DFT results

| crystal | case | method | remark | thermochemical threshold E$_{th}$(0 K) [eV] |
|---|---|---|---|---|
| gas-phase ion-pair formation e⁻ + PEt2 → PEt⁻ + C2H5⁺ + e⁻ | - | PBE0-D3(BJ)//ωB97X-D3(BJ) | not checked against measurements | 10.22 |
| dissociative attachment process e + C$_{3}$F$_{6}$ → F⁻ + CF$_{3}$CCF$_{2}$ in the gas phase | parent molecule: hexafluoropropene | B2GP-PLYP-D3(BJ)//ωB97X-D3(BJ) | not checked against measurements | 1.69 |
| gas-phase dissociative electron attachment e⁻ + InBr3(NHMe2) → InBr2(NHMe2) + Br⁻ | - | PBE0-D3(BJ)//ωB97X-D3(BJ) | not checked against measurements | 0.22 |
| the gas-phase dissociative electron attachment e⁻ + Ti(NH2)2(NMe2) → Ti(NH2)(NMe2)⁻ + NH2 | - | PBE0-D3(BJ)//ωB97X-D3(BJ) | not checked against measurements | 3.71 |
| gas-phase ion-pair formation e⁻ + InH(NEtMe) → In(NEtMe)⁺ + H⁻ + e⁻ | - | B2GP-PLYP-D3(BJ)//ωB97X-D3(BJ) | not checked against measurements | 7.23 |
| gas-phase dissociative ionization e⁻ + Si(nPr)(OMe)2 → Si(nPr)(OMe)⁺ + OCH3 + 2 e⁻ | - | ωB97M-V//ωB97X-D3(BJ) | not checked against measurements | 10.83 |
| the gas-phase dissociative electron attachment e⁻ + BBrI → BBr + I⁻ | - | CCSD(T)//ωB97X-D3(BJ) | not checked against measurements | -1.13 |
| e + CF$_{3}$OCF=CF$_{2}$ → F + CF$_{3}$OCCF$_{2}$+ + 2e (dissociative ionization, gas phase) | parent molecule: perfluoro(methyl vinyl ether) | PBE0-D3(BJ)//ωB97X-D3(BJ) | - | 14.09 |
| dissociative electron ionisation of isolated Cu(CO)$_{2}$ (products: Cu(CO), CO⁺, 2 e⁻) | - | B2GP-PLYP-D3(BJ)//ωB97X-D3(BJ) | not checked against measurements | 15.26 |
| gas-phase DI channel e⁻ + CoF$_{4}$ → 2e⁻ + CoF$_{3}$⁺ + F | - | CCSD(T)//ωB97X-D3(BJ) | not checked against measurements; some of this molecule's thresholds have a large triples correction; a ground state's spin is unsure | 15.03 |
| the gas-phase dissociative ionization e⁻ + C2H5I → CH3CHI⁺ + H + 2 e⁻ | parent molecule: iodoethane | CCSD(T)//ωB97X-D3(BJ) | - | 11.80 |
| dissociative attachment process e + InH$_{2}$ → H⁻ + InH in the gas phase | - | CCSD(T)//ωB97X-D3(BJ) | not checked against measurements | 0.64 |
| the gas-phase dissociative electron attachment e⁻ + Ti(CH2SiMe3)Cl3 → TiCl3 + CH2SiMe3⁻ | - | PBE0-D3(BJ)//ωB97X-D3(BJ) | not checked against measurements | 1.63 |
| electron-impact cracking of CF3OCHF2 gas to CF3OCHF⁺ + F + 2e⁻ | parent molecule: difluoromethyl trifluoromethyl ether | CCSD(T)//ωB97X-D3(BJ) | - | 13.15 |
| electron-induced heterolytic cleavage RuCl2(CO)3 → RuCl(CO)3⁺ + Cl⁻ in the gas phase | - | B2GP-PLYP-D3(BJ)//ωB97X-D3(BJ) | not checked against measurements | 7.56 |
| electron-impact ion-pair formation of Li⁺ and Br⁻ from gas-phase LiBr | - | B2GP-PLYP-D3(BJ)//ωB97X-D3(BJ) | not checked against measurements | 6.35 |
| gas-phase dissociative electron attachment e⁻ + Ta(OEt)4 → Ta(OEt)3 + OEt⁻ | - | PBE0-D3(BJ)//ωB97X-D3(BJ) | not checked against measurements | 2.29 |
| ZnH + Br⁺ + 2e⁻ channel in the electron ionization of gas-phase ZnHBr | - | CCSD(T)//ωB97X-D3(BJ) | not checked against measurements | 15.82 |
| Cl⁻ + ZrCl$_{2}$(O$_{2}$CH)⁺ ion-pair channel of gas-phase ZrCl$_{3}$(O$_{2}$CH) under electron impact | - | ωB97M-V//ωB97X-D3(BJ) | not checked against measurements | 8.14 |
| gas-phase dissociative electron attachment e⁻ + AlH(vinyl) → Al(vinyl) + H⁻ | - | r2SCAN-D4//ωB97X-D3(BJ) | not checked against measurements | 1.52 |
| gas-phase dissociative ionization e⁻ + SnCl2(NMe2)2 → SnCl2(NMe2) + NMe2⁺ + 2 e⁻ | - | ωB97M-V//ωB97X-D3(BJ) | not checked against measurements; a ground state's spin is unsure; the ion is taken intact, though it has a lower isomer | 10.96 |
| gas-phase dissociative ionization e⁻ + SiMe(CF3) → SiMe⁺ + CF3 + 2 e⁻ | - | B2GP-PLYP-D3(BJ)//ωB97X-D3(BJ) | not checked against measurements | 10.00 |
| gas-phase dissociative electron attachment e⁻ + MoO2Cl2(NMe3) → MoO2Cl(NMe3)⁻ + Cl | - | B2GP-PLYP-D3(BJ)//ωB97X-D3(BJ) | not checked against measurements; a ground state's spin is unsure | 2.69 |
| the gas-phase dissociative electron attachment e⁻ + In(allyl) → In⁻ + allyl | - | PBE0-D3(BJ)//ωB97X-D3(BJ) | not checked against measurements; a structure keeps a stray imaginary mode; an atom's spin-orbit lowering may be too small | 1.47 |